revPBE predicts that O-site P in Ba$_2$LaSbO$_6$ (R-3) (site fraction 1/24) has a computed largest gap near E$_F$ of 1.864 eV and a computed energy gap between occupied and unoccupied states of 0.365 eV.
AM05 gives the TiWO$_4$ (100) surface (I-4m2) (film 5.8 angstroms in thickness) (remark: doubtful: it includes the strain energy of another functional's geometry) a surface energy γ of 1.44 J/m2.